Simulation summary

hcp cobalt | DFT-LDA | magnetic moment 1.52 μB per atom; vs lab value: saturation moment per atom 1.7 μB (bulk)
AgCrS2 (silver chromium disulfide) (R3m, #160), -2% uniaxial strain along [0001] | r2SCAN+rVV10 | magnetic moment 0.75 μB per atom
Heusler MnPd2Sb (Fm-3m), +0.8% uniaxial strain along [001] | LDA (VWN) | magnetic moment 1.05 μB per atom; vs lab value: unstrained MnPd2Sb (L2_1 Heusler, Fm-3m): saturation moment per atom 1.1 μB
FeTl2F4 (P4122, #91) | r2SCAN meta-GGA | magnetic moment 0.00 μB per atom
ZrV (Pm-3m, #221), +2.4% uniaxial strain along [001], other dimensions held | DFT (PBE) | magnetic moment 0.00 μB per atom
WVN2 (R-3m, #166), on the lattice of ZrWN2 | DFT (PBEsol) | magnetic moment 0.39 μB per atom
breathing pyrochlore Cr4GaCuS8, -2% uniaxial strain along [111] | DFT (PBE) | magnetic moment 0.85 μB per atom
ordered Cd1.5Mg0.5CuO3 (P31m, #157) | HSE06 hybrid DFT | magnetic moment 0.17 μB per atom